Simulation summary

1. Pca2_1 HfO2 (101) slab in vacuum (8 cation layers), polar axis c, with 1 × (O replaced by N on the positive face and H⁺ added on the negative face) per 36 Å² cell: r2SCAN+rVV10 (remark: not checked against measurements) change from the bulk in the spacing between cation layers 7 and 8 (counted from the polarization's positive face) -10.9 %